According to r2SCAN+rVV10, the reaction C8H18O3P* + H2 → OctPO3H2 + H* at a full inhibitor layer of octylphosphonic acid (bound by OctPO3H2 → PC8H18O3* + ½ H2; 5.0 per nm²) on TiN(100) (clean surface) (1.78 nm² supercell) (remark: this method missed its lab check on layers' densities and losses; the saddle may be that of another motion) has a reaction barrier from the adsorbed state of 1.65 eV and a saddle-point energy relative to the isolated reactants of 1.41 eV.

At the ωB97M-V//r2SCAN+rVV10 level, the reaction C3H7O* + H2O → iPrOH + OH* at a full inhibitor layer of isopropanol (bound by iPrOH + OH* → C3H7O* + H2O; 5.0 per nm²) on OH-terminated amorphous HfO₂ (6.7 OH nm⁻²) (1.19 nm² supercell) (remark: r2SCAN+rVV10 missed its lab check on layers' densities and losses; an unconfirmed saddle; one patch of a glass that a learned potential made; the top comes before the co-reactant splits) shows a reaction barrier from the adsorbed state of 0.79 eV and a saddle-point energy relative to the isolated reactants of -0.02 eV.